Computed values

## a-InGaZnO₄ (low density, 4.75 g/cc), Zn atom (bonded to 3 O; to 4 O without the defect; 1.77 Å from the defect) at an O vacancy holding one H (charge -1; as H on metal; the missing O was bonded to 1 In, 1 Ga and 1 Zn; nearest metals In at 1.7 Å, Zn at 1.8 Å, Ga at 2.3 Å, In at 3.7 Å and In at 4.2 Å)
DFT-r2SCAN results
remark: not checked against measurements; a learned potential made the glass; metals trap two of the electrons, and in HSE06 such forms are almost never as stable as charge +1; without the cell's charged background, about 0.2 eV higher per unit of positive charge; with the core hole its sign may differ
initial-state Zn 1s binding-energy shift (relative to its element's mean in the defect-free film): 0.31 eV
initial-state Zn 1s binding-energy shift (relative to the same atom without the defect): 0.48 eV